{"formula": "tetragonal Co₃PtAl₄", "sg": "P4/mmm, #123", "case": "Si-on-Al substitution (Si_Al), 1 in 16", "xc": "r²SCAN", "electronic density of states near the Fermi level (within about 0.4 eV) [states/eV per atom]": 0.448}